Calculated properties

Task: estimate the r²SCAN result for Hf2 Nb5 S12 Ta1 (P1, No. 1).
Answer: mean atomic volume 21 Å³ per atom

Q: What does AM05 give for Cd1 Te6 Zn5 (P31m, No. 157)?
A: The mean atomic volume is 30 Å³ per atom.

Task: estimate the r²SCAN result for Sb3 Se2 (R3̄m, No. 166).
Answer: mean atomic volume 28 Å³ per atom

Q: What does r²SCAN give for zinc metatitanate (P1̄, No. 2) (+1% biaxial strain in the (001) plane)?
A: The mean atomic volume is 14 Å³ per atom.

Q: What does rVV10 give for tetragonal CHN (at 6 GPa)?
A: The mean atomic volume is 9 Å³ per atom.

Task: estimate the GGA-PBEsol result for NdTeF (Cmme).
Answer: mean atomic volume 21 Å³ per atom

Q: What does HSE06 give for Hf2 Li3 Se6 Zr1 (P3̄1m, No. 162)?
A: The mean atomic volume is 20 Å³ per atom.

Q: What does GGA-PBEsol give for Sn3Ge4C3 (Cm)?
A: The mean atomic volume is 18 Å³ per atom.